transition-state theory with Eckart tunneling on PBE0-D3(BJ)//ωB97X-D3(BJ) run on gas-phase silylation Cu(iPr-amd) + SiH4 → Cu(SiH3) + HiPr-amd, HiPr-amd: N,N'-diisopropylacetamidine, iPr-amd: N,N'-diisopropylacetamidinate (remark: not checked against measurements; the pair may be trapped as a complex) finished: log10 of the rate constant in cm³ molecule⁻¹ s⁻¹ (100 °C, high-pressure limit) = -10.3, log10 of the rate constant in cm³ molecule⁻¹ s⁻¹ (200 °C, high-pressure limit) = -11.0, log10 of the rate constant in cm³ molecule⁻¹ s⁻¹ (300 °C, high-pressure limit) = -11.4, log10 of the rate constant in cm³ molecule⁻¹ s⁻¹ (400 °C, high-pressure limit) = -11.7
HISS run on baddeleyite-type HfO₂, lithium substituting for hafnium (Li_Hf), M_tot = 0 μ_B at q = -1, M_tot = 1 μ_B at q = -2, metastable state at q = -2 (remark: one charge is never the lowest (negative U); one vibration describes it poorly; from an extrapolated curve; such barriers missed their lab check, and real ones can be far lower) finished: classical capture barrier from the configuration-coordinate curves (electron capture at charge -1) = 0.05 eV, Marcus capture barrier (electron capture at charge -1) = 0.00 eV
r²SCAN+rVV10//rev-vdW-DF2 run on atomic Cl adlayer on Al-terminated RuAl(100), 1.07 nm² surface supercell (remark: not checked against measurements) finished: mean formation energy per adsorbate (11.2 per nm², against Cl2(g)) = -2.07 eV
r2SCAN run on amorphous InGaZnO₄ cooled from the melt at 3 K/ps, O atom (bonded to 1 In, 1 Ga and 1 Zn; to 2 Ga and 1 Zn without the defect; 3.03 Å from the defect) at an O vacancy (charge 0; the missing O was bonded to 1 In, 1 Ga and 1 Zn; nearest metals In at 1.7 Å, Zn at 2.0 Å, Ga at 2.1 Å, Zn at 2.8 Å and Ga at 3.1 Å) (remark: not checked against measurements; a learned potential made the glass; it may ionize in a larger cell; with the core hole its sign may differ) finished: initial-state O 1s binding-energy shift (relative to its element's mean in the defect-free film) = -0.16 eV, initial-state O 1s binding-energy shift (relative to the same atom without the defect) = 0.24 eV
PBEsol run on Pt₂Al₃ (space group #164), vacancy on the aluminum sublattice (V_Al) (remark: the same calculation in r2SCAN missed its lab check on diffusion in compounds) finished: migration barrier (in the basal plane) = 1.09 eV, activation energy of diffusion, formation plus migration (in the basal plane, stoichiometric crystal at 300 °C) = 2.92 eV, migration barrier counted from the lowest metastable state on its path (in the basal plane) = 0.74 eV, migration barrier (along c) = 1.15 eV, activation energy of diffusion, formation plus migration (along c, stoichiometric crystal at 300 °C) = 2.98 eV
HSE06 run on La₃Nb₂N₆ (space group #139), r2SCAN-relaxed structure finished: mean Fermi velocity = 7.86 ×10⁵ m/s
HSE06 + Boltzmann transport with a constant mean free path run on Sn4P3 (space group R-3m), r2SCAN structure (remark: not checked against measurements) finished: transverse orbital magnetoresistance Δρ/ρ (averaged over three axes, with field times mean free path at 100 T nm) = 4.3 %, transverse orbital magnetoresistance Δρ/ρ (averaged over three axes, with field times mean free path at 1000 T nm) = 83 %, longitudinal orbital magnetoresistance Δρ/ρ (averaged over three axes, with field times mean free path at 100 T nm) = 2.0 %, longitudinal orbital magnetoresistance Δρ/ρ (averaged over three axes, with field times mean free path at 1000 T nm) = 41 %
dielectric-dependent range-separated hybrid r²SCAN run on Se adatom on free-standing monolayer 2H-WS₂ (remark: a charge is only barely stable) finished: most stable charge with Fermi level in mid gap = 0.00 e, highest stable charge = 1 e, lowest stable charge = -1 e
r²SCAN+rVV10 run on organosilicate glass (SiCOH) with CH2 as a quarter of its bridges (modelled as Si32C16O48H32), reaction Si-C + HCl → Si-Cl + H-C of one molecule with one Si-C bond, at one 1.87 Å bond picked for a low transition state, with the attacked Si bonded to 2 O and 2 C, and the leaving C to 2 H and 2 Si at angles of 109°, 110° and 111° to the bond, in the product (remark: the glass is a bond-switching model) finished: distance from the attacked Si to the leaving C = 4.13 Å, distance from the attacked Si to the molecule's Cl = 2.06 Å, distance from the molecule's Cl to the transferred H = 2.56 Å, distance from the leaving C to the transferred H = 1.09 Å
a collision-limit estimate on r²SCAN-D4//PBE0-D3(BJ) run on gas-phase reaction Ti(NMe2)3(hfac) → Ti(NMe2)3 + hfac, hfac: hexafluoroacetylacetonato (remark: not checked against measurements) finished: log10 of an upper bound on the high-pressure rate constant in s⁻¹ (200 °C) = -31.2, log10 of an upper bound on the high-pressure rate constant in s⁻¹ (300 °C) = -22.0, log10 of an upper bound on the high-pressure rate constant in s⁻¹ (400 °C) = -15.5
PBE0-D3(BJ)//ωB97X-D3(BJ) run on the gas-phase dissociative electron attachment e⁻ + RhCl(PF3) → RhCl⁻ + PF3 (remark: not checked against measurements; a ground state's spin is unsure) finished: thermochemical threshold energy at 0 K = 0.40 eV
r2SCAN run on a-In–Ga–Zn–O with cation ratio In:Ga:Zn = 1:1:2, O atom (bonded to 1 In and 2 Zn; 3.94 Å from the defect) at interstitial H (charge +1; as a hydroxyl; nearest metals Ga at 2.4 Å, Ga at 2.6 Å, In at 2.8 Å, Zn at 3.1 Å and In at 3.3 Å) (remark: not checked against measurements; a learned potential made the glass; without the cell's charged background, about 0.2 eV higher per unit of positive charge; with the core hole its sign may differ) finished: initial-state O 1s binding-energy shift (relative to its element's mean in the defect-free film) = -0.73 eV, initial-state O 1s binding-energy shift (relative to the same atom without the defect) = 0.03 eV
r2SCAN run on (1 1 3̄)/(1̄ 2 0) asymmetric boundary (θ = 96°) in the C54 phase of TiSi₂, with c the longest axis and a the shortest (remark: a lower structure may exist) finished: excess volume per area = 0.30 Å, shortest Si-Si distance = 2.32 Å, shortest Si-Ti distance = 2.44 Å, shortest Ti-Ti distance = 2.83 Å
PBEsol run on polar orthorhombic (Pca21) Hf0.5Zr0.5O2 with Ga on 6.25% of the cation sites, Sc on 6.25% of the cation sites and compensating vacancies on 3.12% of the O sites, stress-free, one quasi-random Hf14Zr14Ga2Sc2O62 cell, uniform polarization reversal with the polar and spacer layers swapping roles (remark: not checked against measurements; a more distorted form of the stress-free polar phase is lower) finished: switching barrier = 51.7 meV per formula unit, energy of the reversed state relative to the start, with the dopants left in place = 37.6 meV per formula unit, spontaneous polarization (half the charge switched along c) = 43.2 μC/cm²
B2GP-PLYP-D3(BJ)//ωB97X-D3(BJ) run on gas-phase dissociative electron attachment e⁻ + Mo(CO)4(CNMe) → Mo(CO)4 + CNMe⁻ (as loosely held pieces), CNMe: methyl isocyanide (remark: not checked against measurements) finished: thermochemical threshold energy at 0 K = 2.10 eV
LAK on r²SCAN geometries run on In-substituted SiGe (F-43m, 3.7% In occupancy on the Si site, 8.7×10²⁰ cm⁻³), non-SOC calculation, ordered alloy host at its undoped r2SCAN lattice constants, periodic neutral impurity array (remark: not checked against measurements) finished: spectral weight kept by the unfolded band (at the Fermi surface) = 69 %, share of the band on In (at the Fermi surface) = 11 %, share of the band on the replaced atom before doping (at the Fermi surface) = 1.5 %